First-principles data

| Crystal | Case | Theory | Remark | Energy relative to the average O site (charge +1) [eV] |
|---|---|---|---|---|
| H_i defect in amorphous In-Sn-Zn oxide, cation ratio In:Sn:Zn = 4:1:1 | mean over O sites bonded to 1 In + 2 Sn | r²SCAN | a learned potential made the glass; not checked against measurements | 0.11 |